| Compound | Case | Theory | Remark | E_diss at 0 K [eV] |
|---|---|---|---|---|
| the gas-phase dissociation CO(OH)2⁺ → C(OH)2⁺ + O | parent molecule: carbonic acid | ωB97M-V//ωB97X-D3(BJ) | not checked against measurements | 4.65 |
| gas-phase dissociation MoF5(SMe)⁺ → MoF4(SMe) + F⁺ | - | ωB97M-V//ωB97X-D3(BJ) | not checked against measurements | 10.81 |
| gas-phase dissociation InH2(OH2)⁻ (in loosely held pieces) → InH(OH2)⁻ (as loosely held pieces) + H | - | ωB97M-V//ωB97X-D3(BJ) | not checked against measurements | 2.65 |
| SiO(OH) + OH⁺ product channel in the gas-phase dissociation of SiO(OH)₂⁺ | - | ωB97M-V//ωB97X-D3(BJ) | not checked against measurements | 8.03 |
| gas-phase dissociation MeOCH2CH2OMe⁺ → CH3OCH2CH2⁺ (rearranged) + OCH3 | parent molecule: 1,2-dimethoxyethane | ωB97M-V//ωB97X-D3(BJ) | not checked against measurements | 0.54 |
| CoCl₂ + H₂O⁺ product channel in the gas-phase dissociation of CoCl₂(OH₂)⁺ | - | ωB97M-V//ωB97X-D3(BJ) | not checked against measurements | 3.57 |
| gas-phase dissociation InMe(O2CH)⁻ → InMe + O2CH⁻ | - | ωB97M-V//ωB97X-D3(BJ) | not checked against measurements | 1.44 |
| gas-phase dissociation CF3SF5⁺ (in loosely held pieces) → SF5CF2 + F⁺ | parent molecule: trifluoromethylsulfur pentafluoride | ωB97M-V//ωB97X-D3(BJ) | not checked against measurements | 12.42 |